When the reaction FC6H4NH2* → FC6H4NH2 at a full inhibitor layer of FC6H4NH2 (bound by FC6H4NH2 + OH* → C6H5NF* + H2O; 3.6 per nm²) on amorphous Al2O3 with 7.2 OH per nm² (1.11 nm² cell) is calculated with transition-state theory on optB88-vdW//r2SCAN+rVV10 (remark: r2SCAN+rVV10 missed its lab check on layers' densities and losses; no saddle was found; one patch of a glass that a learned potential made; the loss may only thin the layer; the slab has a lower form; with estimated vibrations), the log10(r_net / s⁻¹) per site at 150 °C, competing reactions neglected is 1.4, the log10(r_net / s⁻¹) per site at 250 °C, competing reactions neglected is 4.8, the log10(r_net / s⁻¹) per site at 350 °C, competing reactions neglected is 7.0 and the log10(r_net / s⁻¹) per site at 450 °C, competing reactions neglected is 8.6.
When an F atom (bonded to Ru of the surface; F-surface Ru 2.01 Å) of reacted ClF3 (split into ClF2 (on Ru) and F (on Ru)) on H/Ru(0001) (1 ML, fcc hollow) (coverage 0.99 × 10¹⁴ cm⁻²) is calculated with PBEsol ΔSCF on r2SCAN+rVV10 geometries (remark: not checked against measurements; other products may be lower), the shift in fluorine 1s binding energy, referred to the vacuum level by adding the adsorbate-free surface's work function, from the average for nonequivalent Cl-bonded F atoms in ClF3 vapor is -6.00 eV.
When a C atom (bonded to N and 2 C; C-N 1.35 Å, C-C 1.39 to 1.41 Å) of intact adsorbed benzotriazole on Ir(111), with a quarter layer of O in fcc hollows (2×2) (coverage 0.98 per nm²) is calculated with RPBE ΔSCF on r2SCAN+rVV10 geometries (remark: its lab check passed, but had no case like this), the carbon 1s electron binding energy below the Fermi level after calibration against a single experimental peak is 285.75 eV.
When a carbon atom occupying a nitrogen lattice site (C_N) in beta-silicon nitride (P63/m, hexagonal) (charge +1, C3 symmetry, atom: the defect's C, with 1 N and 3 Si as neighbours) is calculated with DFT-r2SCAN, the on-site force constant along the stiffest axis (all other atoms fixed) is 29.0 eV/Å², the second-largest eigenvalue of the single-atom Hessian (all other atoms frozen) is 29.0 eV/Å² and the self-force constant along the softest principal axis with the rest of the lattice frozen is 12.3 eV/Å².
When W on Ge's site in zinc-blende GeSi (F-43m) (with the pure elements as reservoirs) is calculated with rev-vdW-DF2 with HSE06 band edges (remark: not checked against measurements), the E_form (E_F at midgap) is 3.55 eV and the stable charge state q at midgap E_F is 0.00 e.
When B on C's site at the Si core of the Frank partial of vacancy type in silicon carbide (P63mc, hexagonal) (4H, 1/4[0001] Burgers vector, ⟨11-20⟩ line, (0001) fault, lowest core configuration found, one defect per 12.3 Å of dislocation line) is calculated with HSE06 on r2SCAN geometries (remark: not checked against measurements), the equilibrium charge state q at the dislocation core for E_F = E_VBM + E_g/2 is -1 e, the thermodynamically stable defect charge state in bulk, midgap Fermi level is -1 e, the ε(+1/0) − E_VBM,bulk at the core is 0.85 eV, the ε(0/-1) − E_VBM,bulk at the core is 0.94 eV, the ε(+1/0) − E_VBM in the bulk is 0.01 eV and the ε(0/-1) − E_VBM in the bulk is 0.59 eV.
When a vacancy of Al in zinc-blende AlAs (F-43m) (charge -3, atom: As with 3 Al at 2.40 to 2.41 Å, 2.2 Å from the defect) is calculated with DFT-r2SCAN, the QTAIM atomic charge of As in the ground state is -1.79 e and the change in As Bader charge relative to the perfect crystal is 0.20 e.
When the gas-phase reaction [BaH2]2 → 2 BaH2 is calculated with a collision-limit estimate on PBE0-D3(BJ) (remark: not checked against measurements), the log₁₀ of the upper-bound high-pressure-limit rate coefficient in s⁻¹ at 200 °C is -7.1, the log₁₀ of the upper-bound high-pressure-limit rate coefficient in s⁻¹ at 300 °C is -2.6 and the log₁₀ of the upper-bound high-pressure-limit rate coefficient in s⁻¹ at 400 °C is 0.5.
We ran r2SCAN with HSE06 band edges on an aluminum interstitial (Al_i) in FeSi-type ruthenium monosilicide (remark: a lower state may be missing; a further charge may be stable; this method missed its lab check) and found that its highest stable charge state is 3 e and its lowest stable net charge is 1 e.
When an O atom (bonded to 3 In and 1 Zn at 1.98 to 2.28 Å) in amorphous In-Ga-Zn-O (In:Ga:Zn = 5:1:6) (quenched structure 3, no defects) is calculated with LAK on r2SCAN geometries (remark: such values missed their lab check; a learned potential made the glass), the ¹⁷O quadrupole coupling C_Q (eQV_zz/h) is 2.80 MHz.
We ran r2SCAN+rVV10 on a free-standing (100) slab of polar orthorhombic (Pca21) HfO2 with 6 cation layers (in-plane variable-cell relaxation, area A taken as cut, bare surfaces, polar axis ∥ [001]) (remark: this method missed its lab check; the film left that phase as it relaxed, and what it became depends on the search) and found that its surface relaxation of the metal-layer spacing d_1,2 compared with the bulk crystal (first layer outermost, mean of both surfaces) is -6.7 %, its surface relaxation of the metal-layer spacing d_2,3 compared with the bulk crystal (first layer outermost, mean of both surfaces) is 4.4 % and its surface relaxation of the metal-layer spacing d_3,4 compared with the bulk crystal (first layer outermost, mean of both surfaces) is -7.1 %.
When a Zn atom (bonded to 5 O; to 4 O without the defect; 2.71 Å from the defect) at interstitial H (charge +1; as a hydroxyl; nearest metals Zn at 2.2 Å, Zn at 2.4 Å, Zn at 2.7 Å, In at 2.7 Å and In at 2.9 Å) in amorphous InGaZnO4 is calculated with LAK on r2SCAN geometries (remark: such values missed their lab check; a learned potential made the glass), the QCC C_Q for Zn-67 is -13.4 MHz.
We ran HSE06 + Boltzmann transport with a constant mean free path on ZrCu4Ag (F-43m, cubic) (cell and coordinates from the r²SCAN meta-GGA) (remark: the same calculation in r2SCAN missed its lab check; the mean Hall coefficient's sign depends on the scattering that is assumed) and found that its weak-field ordinary Hall coefficient at 295 K is -1.80 ×10⁻¹⁰ m³/C.
We ran CCSD(T)//ωB97X-D3(BJ) on the gas-phase ion-pair formation e⁻ + Ga(vinyl)2 → Ga(vinyl)⁺ + C2H3⁻ + e⁻ (remark: not checked against measurements) and found that its thermodynamic energy threshold E_thr at 0 K is 9.04 eV.
When gaseous SiMe(OSiH3) (name: methyl(siloxo)silicon) is calculated with ωB97X-D3(BJ), the distance between the central Si atom and a coordinating C atom is 1.889 Å, the distance between the central Si atom and a coordinating O atom is 1.658 Å and the C-Si-O angle (at the central atom) is 98 degrees.
When atomic N adsorbed on a free monolayer of h-BN (coverage of 0.74 × 10¹⁴ cm⁻²) is calculated with r2SCAN+rVV10, the nearest adsorbate N–surface N bond distance is 1.53 Å and the minimum N-B distance between adsorbate N and surface B is 1.51 Å.